Calculated properties

Calculations on Na$_3$LaSc$_2$Te$_6$ (space group C2/m) with r²SCAN+rVV10 yield a number of electrons in occupied 5d states per La atom of 1.9, a number of electrons in occupied 4f states per La atom of 0.2, a VBM-referenced center of mass of the occupied La 4f partial DOS of -1.15 eV, a number of electrons in occupied 3d states per Sc atom of 1.6, a number of electrons in occupied 5s states per Te atom of 1.8 and a VBM-referenced center of mass of the occupied Te 5s partial DOS of -10.30 eV.
With r2SCAN, we obtain for LaNiPdAs$_2$ (space group P4/nmm) a number of electrons in occupied 5d states per La atom of 2.2, a number of electrons in occupied 4f states per La atom of 0.2, a DOS-weighted average of E − E$_F$ over occupied La 4f states of -2.10 eV, a number of electrons in occupied 3d states per Ni atom of 8.8, a DOS-weighted average of E − E$_F$ over occupied Ni 3d states of -2.37 eV and a number of electrons in occupied 4d states per Pd atom of 9.3.
Calculations on Ga$_2$NpF$_6$ (space group P$\bar{3}$m1) with r²SCAN+rVV10 yield a number of electrons in occupied 5f states per Np atom of 3.7, a VBM-referenced center of mass of the occupied Np 5f partial DOS of -1.66 eV, a number of electrons in occupied 2p states per F atom of 5.4 and a VBM-referenced center of mass of the occupied F 2p partial DOS of -5.46 eV.
Calculations on SrIr2Ga9 (space group P6/mmm) with r2SCAN yield a number of electrons in occupied 5d states per Ir atom of 8.0, a DOS-weighted average of E − E$_F$ over occupied Ir 5d states of -3.99 eV, a number of electrons in occupied 4s states per Ga atom of 1.1, a DOS-weighted average of E − E$_F$ over occupied Ga 4s states of -6.86 eV, a number of electrons in occupied 4p states per Ga atom of 2.1 and a DOS-weighted average of E − E$_F$ over occupied Ga 4p states of -4.08 eV.
Calculations on La$_3$Cu$_6$Ga$_5$ (space group Immm) with r2SCAN yield a number of electrons in occupied 4s states per Ga atom of 1.2, a DOS-weighted average of E − E$_F$ over occupied Ga 4s states of -6.56 eV, a number of electrons in occupied 4p states per Ga atom of 2.4 and a DOS-weighted average of E − E$_F$ over occupied Ga 4p states of -2.56 eV.
Calculations on LaPt$_2$P$_2$ (space group P4/nmm) with r2SCAN yield a number of electrons in occupied 3p states per P atom of 3.5 and a DOS-weighted average of E − E$_F$ over occupied P 3p states of -4.80 eV.
With r²SCAN+rVV10, we obtain for NbSeF$_9$ (space group R3) a number of electrons in occupied 4d states per Nb atom of 2.2, a VBM-referenced center of mass of the occupied Nb 4d partial DOS of -3.01 eV, a number of electrons in occupied 4p states per Se atom of 1.7, a VBM-referenced center of mass of the occupied Se 4p partial DOS of -5.07 eV, a number of electrons in occupied 2p states per F atom of 5.5 and a VBM-referenced center of mass of the occupied F 2p partial DOS of -1.93 eV.
Calculations on CaBiMn2O6 (space group Pmn21) with r²SCAN+U yield a number of electrons in occupied 2p states per O atom of 5.1 and a DOS-weighted average of E − E$_F$ over occupied O 2p states of -3.72 eV.
Calculations on LaRuRhP2 (space group I-4m2) with r2SCAN yield a number of electrons in occupied 5d states per La atom of 2.1, a DOS-weighted average of E − E$_F$ over occupied La 5d states of -2.94 eV, a number of electrons in occupied 4f states per La atom of 0.2, a DOS-weighted average of E − E$_F$ over occupied La 4f states of -1.90 eV, a number of electrons in occupied 4d states per Ru atom of 7.4 and a DOS-weighted average of E − E$_F$ over occupied Ru 4d states of -3.30 eV.
With r²SCAN+rVV10, we obtain for C$_{19}$H$_{24}$Cl$_2$N$_2$O$_9$ (space group P1) a number of electrons in occupied 2p states per C atom of 2.9, a VBM-referenced center of mass of the occupied C 2p partial DOS of -4.40 eV, a number of electrons in occupied 1s states per H atom of 0.7, a VBM-referenced center of mass of the occupied H 1s partial DOS of -5.19 eV, a number of electrons in occupied 2p states per O atom of 4.7 and a VBM-referenced center of mass of the occupied O 2p partial DOS of -3.17 eV.
With r2SCAN, we obtain for antiperovskite Ni$_3$ZnC a number of electrons in occupied 3d states per Ni atom of 8.8, a DOS-weighted average of E − E$_F$ over occupied Ni 3d states of -2.11 eV, a number of electrons in occupied 3d states per Zn atom of 10, a DOS-weighted average of E − E$_F$ over occupied Zn 3d states of -7.25 eV, a number of electrons in occupied 2p states per C atom of 3.6 and a DOS-weighted average of E − E$_F$ over occupied C 2p states of -5.82 eV.
Calculations on TlSc$_3$N$_2$ (space group P6$_3$/mmc) with r2SCAN yield a number of electrons in occupied 6s states per Tl atom of 1.4, a DOS-weighted average of E − E$_F$ over occupied Tl 6s states of -6.45 eV, a number of electrons in occupied 6p states per Tl atom of 2.3, a DOS-weighted average of E − E$_F$ over occupied Tl 6p states of -2.30 eV, a number of electrons in occupied 3d states per Sc atom of 1.6 and a DOS-weighted average of E − E$_F$ over occupied Sc 3d states of -2.97 eV.
With r2SCAN, we obtain for Ca2MgGe2O7 (space group P-421m) a number of electrons in occupied 4s states per Ge atom of 0.5, a VBM-referenced center of mass of the occupied Ge 4s partial DOS of -6.14 eV, a number of electrons in occupied 4p states per Ge atom of 1.0, a VBM-referenced center of mass of the occupied Ge 4p partial DOS of -3.23 eV, a number of electrons in occupied 2p states per O atom of 5.2 and a VBM-referenced center of mass of the occupied O 2p partial DOS of -1.57 eV.
With r2SCAN, we obtain for AuRhF$_5$ (space group C2/c) a number of electrons in occupied 5d states per Au atom of 9.2, a VBM-referenced center of mass of the occupied Au 5d partial DOS of -2.47 eV, a number of electrons in occupied 4d states per Rh atom of 7.0, a VBM-referenced center of mass of the occupied Rh 4d partial DOS of -2.22 eV, a number of electrons in occupied 2p states per F atom of 5.6 and a VBM-referenced center of mass of the occupied F 2p partial DOS of -4.67 eV.
With r2SCAN, we obtain for CaZn$_2$GaAl (space group Imm2) a number of electrons in occupied 3d states per Zn atom of 10, a DOS-weighted average of E − E$_F$ over occupied Zn 3d states of -7.49 eV, a number of electrons in occupied 4s states per Ga atom of 1.4, a DOS-weighted average of E − E$_F$ over occupied Ga 4s states of -6.51 eV, a number of electrons in occupied 4p states per Ga atom of 3.1 and a DOS-weighted average of E − E$_F$ over occupied Ga 4p states of -2.54 eV.
With r2SCAN, we obtain for MnCu$_6$Ga (space group P$\bar{6}$m2) a number of electrons in occupied 4p states per Ga atom of 3.0 and a DOS-weighted average of E − E$_F$ over occupied Ga 4p states of -4.10 eV.
Calculations on LaY$_3$Ga$_4$ (space group P4/mmm) with r2SCAN yield a number of electrons in occupied 5d states per La atom of 2.4, a DOS-weighted average of E − E$_F$ over occupied La 5d states of -2.21 eV, a number of electrons in occupied 4f states per La atom of 0.2, a DOS-weighted average of E − E$_F$ over occupied La 4f states of -1.20 eV, a number of electrons in occupied 4d states per Y atom of 2.0 and a DOS-weighted average of E − E$_F$ over occupied Y 4d states of -2.18 eV.
Calculations on Cu$_2$ZnGaS$_4$ (space group I$\bar{4}$2m) with r2SCAN yield a number of electrons in occupied 4p states per Ga atom of 1.7, a number of electrons in occupied 3p states per S atom of 4.9 and a DOS-weighted average of E − E$_F$ over occupied S 3p states of -3.55 eV.
Calculations on Sr$_3$In$_2$Sn$_4$ (space group C2/m) with r2SCAN yield a number of electrons in occupied 5s states per In atom of 1.2, a DOS-weighted average of E − E$_F$ over occupied In 5s states of -5.96 eV, a number of electrons in occupied 5p states per In atom of 2.1, a DOS-weighted average of E − E$_F$ over occupied In 5p states of -3.46 eV, a number of electrons in occupied 5s states per Sn atom of 1.5 and a DOS-weighted average of E − E$_F$ over occupied Sn 5s states of -7.40 eV.
With r²SCAN+rVV10, we obtain for BaPdSb$_3$ (space group Cmcm) a number of electrons in occupied 5p states per Sb atom of 3.6 and a DOS-weighted average of E − E$_F$ over occupied Sb 5p states of -3.11 eV.
With r²SCAN+rVV10, we obtain for C9H10N2S2 (space group P-1) a number of electrons in occupied 3p states per S atom of 4.0 and a VBM-referenced center of mass of the occupied S 3p partial DOS of -2.17 eV.
With r2SCAN, we obtain for U$_2$Co$_3$Ge (space group P6$_3$/mmc) a number of electrons in occupied 6d states per U atom of 3.1, a DOS-weighted average of E − E$_F$ over occupied U 6d states of -2.92 eV, a number of electrons in occupied 5f states per U atom of 2.9, a DOS-weighted average of E − E$_F$ over occupied U 5f states of -1.13 eV, a number of electrons in occupied 3d states per Co atom of 7.8 and a DOS-weighted average of E − E$_F$ over occupied Co 3d states of -1.96 eV.
Calculations on Ce$_4$Ni$_6$Al$_{23}$ (space group C2/m) with r2SCAN yield a number of electrons in occupied 3p states per Al atom of 2.1 and a DOS-weighted average of E − E$_F$ over occupied Al 3p states of -3.63 eV.
Calculations on Hf$_3$Rh$_2$Si$_3$ (space group Cmcm) with r2SCAN yield a number of electrons in occupied 5d states per Hf atom of 3.1, a DOS-weighted average of E − E$_F$ over occupied Hf 5d states of -2.47 eV, a number of electrons in occupied 4d states per Rh atom of 8.3, a DOS-weighted average of E − E$_F$ over occupied Rh 4d states of -3.37 eV, a number of electrons in occupied 3p states per Si atom of 2.9 and a DOS-weighted average of E − E$_F$ over occupied Si 3p states of -3.81 eV.